gas-phase dissociative ionization e⁻ + SiMeCl → SiMe⁺ + Cl + 2 e⁻ / ωB97M-V//ωB97X-D3(BJ) (remark: not checked against measurements) / thermochemical threshold Eth(0 K) 11.43 eV
amorphous In-Ga-Zn oxide (In:Ga:Zn = 2:2:1), Ga atom (bonded to 4 O; 2.43 Å from the defect) at interstitial H (charge -1; as a hydroxyl; nearest metals Zn at 2.3 Å, Ga at 2.4 Å, Ga at 2.4 Å, In at 2.8 Å and In at 2.9 Å) / HSE06 on r²SCAN geometries (remark: such values missed their lab check; a learned potential made the glass; it may ionize in a larger cell; metals trap two of the electrons, and in HSE06 such forms are almost never as stable as charge +1) / gallium-71 quadrupolar coupling C_Q 17.1 MHz
CO adsorbed on TiN(111) with a full monolayer of O at the next N lattice sites and 1/3 ML H bonded to the O, 1.08 intact molecules per nm² / RPA@PBEsol//r²SCAN+rVV10 (remark: not checked against measurements; an idealized termination) / adsorbate binding energy Eb (more negative = stronger binding) -0.17 eV
vacuum-separated HfO2 (111) slab containing 5 cation planes and constructed from the cubic structure (space group Fm-3m), bare slab, symmetry preserved / PBEsol on r²SCAN+rVV10 geometries (remark: not checked against measurements; keeps its phase only while its symmetry is held) / γ_surf (mean of both faces) 1.04 J m⁻² / energy with respect to the bulk monoclinic (P21/c) phase 489.6 meV per cation / absolute value of the vacuum-level discontinuity across the film 0.00 eV
HfCl4/α-cristobalite SiO2(101) with 4.9 OCH3 nm⁻², 0.61 intact molecules per nm² / r²SCAN+rVV10 (remark: distant slab atoms move, so it may depend on the cell's size) / net Bader charge of the adsorbate -0.06 e / E_vac(after adsorption) − E_vac(before adsorption) 0.78 eV
amorphous oxide with a metal composition of In:Ga:Zn = 1:3:2, Ga atom (neighbours O at 1.87, 1.88 and 1.92 Å; H at 1.59 Å; nearest metal Zn at 2.85 Å; 1.59 Å from the defect) at an O vacancy holding two H (charge +2; as one H on metal and a hydroxyl; the missing O was bonded to 1 Ga and 3 Zn; nearest metals Ga at 1.7 Å, Zn at 2.1 Å, Zn at 2.2 Å, Zn at 2.7 Å and Ga at 3.0 Å) / r2SCAN (remark: not checked against measurements; a learned potential made the glass; includes a lasting rearrangement of the glass; without the cell's charged background, about 0.2 eV higher per unit of positive charge; with the core hole its sign may differ) / initial-state Ga 1s core-level shift (CLS) from the mean Ga binding energy in the defect-free film 0.66 eV / Ga 1s BE shift (initial state only, same atom, defective minus pristine) 0.45 eV
otherwise H-covered AlN(0001)-2×2 with N adatoms, reaction C2H5* → C2H5(g) (desorption of a radical) at a surface N adatom, a neighbouring Al bears H, 1.00 nm² cell / ωB97M-V//r²SCAN+rVV10 (remark: not checked against measurements) / desorption energy, ΔE_des 4.32 eV
β-N4Si3 (P63/m), Rh_Si center, spin state with total moment 1 μB for defect charge -2 and 0 μB for defect charge -3, metastable form of the defect at charge -2 / r2SCAN (remark: one charge is never the lowest (negative U); the spin is unsure; a lower electronic state was found; such values missed their lab check) / structural relaxation energy of the q = -2 state from the atomic positions of the q = -3 state 1.69 eV / structural relaxation energy of the q = -3 state from the atomic positions of the q = -2 state 1.26 eV
chlorine substituting for oxygen in amorphous indium gallium zinc oxide (In:Ga:Zn = 3:2:1), at an O site with original bond lengths of 1.86 and 1.95 Å (Ga–O) and 2.15 Å (In–O), EF at the CBM, relative to ½Cl2 and ½O2 / r2SCAN (remark: a learned potential made the glass; not checked against measurements; one site in one model; includes a lasting rearrangement of the glass) / formation energy at charge +1 0.92 eV
intermetallic Al3Sc, B step (close-packed, with a triangular microfacet) on the (111) surface, L12 structure, unreconstructed, one layer high, from the vicinal (332) surface with terraces 13.3 Å wide, second lowest-energy edge termination in PBEsol at midway chemical potentials, whose least coordinated atom is Sc with 7 neighbours, with 0.33 more Sc atoms per period than the crystal and its terraces would have, mean over the Al atoms with 9 neighbours within 3.46 Å / PBEsol / displacement u⊥ from the bulk lattice site (normal to the vicinal plane, positive outwards) 0.14 Å / average change from bulk in the lengths of bonds to neighboring atoms 0.8 %
bare amorphous Al2O3 substrate, surface O atom (bonded to 2 Al; 0.9 Å below the surface's top heavy atom) / r²SCAN+rVV10 (remark: one small patch, and a learned potential made the glass) / distance from O to its nearest bonded Al neighbour 1.68 Å / distance from O to its farthest bonded Al neighbor 1.69 Å
4H-SiC (P63mc), Ca on Si's site, on the quasi-cubic site of Si, net spin 1 μB at charge -1 and 0 μB at charge -2 / r²SCAN + one-dimensional multiphonon theory with HSE06 coupling (remark: from an extrapolated curve; other routes probably dominate; depends on where the coupling is taken; such values missed their lab check badly, and real capture can be far faster) / hole-capture cross section of the -2 charge state at 300 K, direct multiphonon process 7.7e-19 cm²